Calculations on Cd2 Mg1 S3 (No. 36) with full matrix elements in PBEsol, on HSE06's bands yield an electron mobility from full matrix elements of 260 cm²/(V s) and a hole mobility from full matrix elements of 17 cm²/(V s). With DFT (r2SCAN), we obtain for AgOF (P21/c) a bulk modulus of 65 GPa. With r2SCAN, at 300 K with vibrations, we obtain for Mn(SeO3)2 (P21/c) a volume at 300 K with vibrations by r2SCAN of 14.15 Å³ per atom. Calculations on the (11-20) surface plane of Co8 Ta1 Ti3 (No. 160) with DFT (r2SCAN) yield a surface energy of 2.6 J/m2. With HSE06+D3, we obtain for H4 Se1 Sm2 (No. 166) a volume of 13 Å³/atom. Calculations on Ni7 Ti6 (No. 166) with DFT (r2SCAN) yield a ratio of the second-greatest to the greatest of the three principal plasma energies of 1, a share of sunlight that a flat surface absorbs of 36 %, a transmittance of daylight through a film 10 nm thick of 20 %, a plasmonic quality −ε1/ε2 at 633 nm of 0.27, a reflectance at 633 nm of 63 % and a contrast of the reflectance between polarisations at 633 nm of 5 points. Calculations on In1 Ir1 O4 (No. 14) with r2SCANh yield a largest atomic moment of 0.74 μB and a magnetisation of 0.00 T. Calculations on Sc2ZnSi2 (C2/m) with DFT (r2SCAN) yield a shear modulus of 64 GPa and a Young's modulus of 159 GPa. With hybrid DFT (HSE06), we obtain for Rb3 S1 Se2 (No. 189) a computed least direct gap of 2.19 eV. Calculations on Cu2ZrSe2S (C2/m) with DFT (r2SCAN) yield a computed band gap of 0.7 eV. Calculations on In1 K1 Te2 (No. 122) with r2SCAN+rVV10 yield a density of 4.36 g/cm³, an energy above competing phases of 76 meV/atom and a cohesive energy of 2.95 eV/atom. Calculations on the (001) surface of SrAg6Sn2 (P4/mmm) with DFT (r2SCAN) yield a surface energy of 0.7 J/m2.